Simulation summary

Compound, Case, Method, Remark, Result
amorphous In-Zn-O with In:Zn = 1:3, "Zn atom (bonded to 4 O; 2.94 Å from the defect) at interstitial H (charge -1; as a hydroxyl; nearest metals In at 2.6 Å, Zn at 2.7 Å, In at 2.7 Å, Zn at 2.9 Å and Zn at 2.9 Å)", r2SCAN, "such values missed their lab check; a learned potential made the glass; it may ionize in a larger cell; metals trap two of the electrons, and in HSE06 such forms are almost never as stable as charge +1; includes a lasting rearrangement of the glass", C_Q(⁶⁷Zn) -20.1 MHz; asymmetry parameter of the nuclear quadrupole interaction 0.23
amorphous In-Zn oxide (In:Zn = 1:5), "Zn atom (bonded to 4 O; 2.85 Å from the defect) at two interstitial H from a split H2 (charge 0; as one H on metal and a hydroxyl; the metals nearest to either H are Zn at 1.6 Å, Zn at 2.4 Å, Zn at 2.5 Å, In at 2.6 Å and In at 2.7 Å)", LAK on r2SCAN geometries, such values missed their lab check; a learned potential made the glass; includes a lasting rearrangement of the glass, C_Q(⁶⁷Zn) 9.9 MHz
amorphous Ga-Zn-O with Ga:Zn = 1:1, "Zn atom (bonded to 3 O and 1 H; to 4 O without the defect; 1.72 Å from the defect) at an O vacancy holding one H (charge -1; as H on metal; the missing O was bonded to 2 Ga and 1 Zn; nearest metals Ga at 1.2 Å, Ga at 1.8 Å, Zn at 2.1 Å, Ga at 3.4 Å and Ga at 3.7 Å)", r2SCAN, such values missed their lab check; a learned potential made the glass; metals trap two of the electrons, C_Q(⁶⁷Zn) 15.8 MHz; asymmetry parameter of the nuclear quadrupole interaction 0.16
"In-Ga-Zn oxide (amorphous, 2:1:3 metal atomic ratio)", "Zn atom (bonded to 4 O at 1.88 to 2.03 Å), sample 6, generated by quenching, no defect introduced", r2SCAN, such values missed their lab check; a learned potential made the glass, C_Q(⁶⁷Zn) 21.6 MHz; asymmetry parameter of the nuclear quadrupole interaction 0.74
amorphous Ga-Zn oxide (Ga:Zn = 1:5), "Zn atom (bonded to 4 O; 3.68 Å from the defect) at an O vacancy (charge +2; the missing O was bonded to 1 Ga and 2 Zn; nearest metals Ga at 1.8 Å, Zn at 2.1 Å, Zn at 2.5 Å, Zn at 3.2 Å and Zn at 3.6 Å)", HSE06 on r2SCAN geometries, such values missed their lab check; a learned potential made the glass, C_Q(⁶⁷Zn) -27.6 MHz
amorphous Ga-Zn oxide (Ga:Zn = 1:2), "Zn atom (bonded to 4 O; 3.77 Å from the defect) at an O vacancy with one H 2.8 Å away (charge -1; as H on metal; the missing O was bonded to 3 Ga; the metals nearest to the vacant site are Ga at 1.5 Å, Ga at 1.6 Å, Ga at 2.5 Å, Zn at 3.3 Å and Zn at 3.7 Å)", r2SCAN, "such values missed their lab check; a learned potential made the glass; metals trap two of the electrons, and in HSE06 such forms are almost never as stable as charge +1", C_Q(⁶⁷Zn) -14.0 MHz; asymmetry parameter of the nuclear quadrupole interaction 0.52
"In-Ga-Zn oxide (amorphous, 5:1:6 metal atomic ratio)", "Zn atom (bonded to 4 O at 1.93 to 2.12 Å), sample 6, generated by quenching, no defect introduced", r2SCAN, such values missed their lab check; a learned potential made the glass, C_Q(⁶⁷Zn) 22.9 MHz; asymmetry parameter of the nuclear quadrupole interaction 0.44
amorphous form of InGaZnO4, "Zn atom (bonded to 4 O; 3.77 Å from the defect) at an O vacancy with one H 2.7 Å away (charge -1; as H on metal; the missing O was bonded to 1 In and 2 Zn; the metals nearest to the vacant site are Zn at 1.2 Å, Zn at 1.8 Å, In at 2.3 Å, Ga at 2.9 Å and Ga at 2.9 Å)", LAK on r2SCAN geometries, "such values missed their lab check; a learned potential made the glass; metals trap two of the electrons, and in HSE06 such forms are almost never as stable as charge +1; the sign means little, as η is near 1", C_Q(⁶⁷Zn) -25.1 MHz